- Li3Hg2In3Se6S2 in P1: HSE06 average distance between S and its 4 nearest neighbours 2.492 Å
- Cu4Bi4Hf2O8Se3S in Amm2: r2SCAN average distance between S and its 4 nearest neighbours 2.372 Å
- ordered CdS0.75Te0.25 in Cm, monoclinic: r2SCAN average distance between S and its 4 nearest neighbours 2.577 Å
- Cd4SSe6Te3Zn6 in Pm, monoclinic: PBEsol average distance between S and its 4 nearest neighbours 2.435 Å, average distance between Te and its 4 nearest neighbours 2.700 Å
- BeHg3Te2S2 in Amm2: r2SCAN average distance between S and its 4 nearest neighbours 2.525 Å